monoclinic Ag5Mn4Ga5CrTe15 [#8] by HSE06 hybrid DFT => energy relative to competing phases 34 meV per atom
trigonal KFe(SeO3)2 [#164] by r2SCAN+U => energy relative to competing phases 41 meV per atom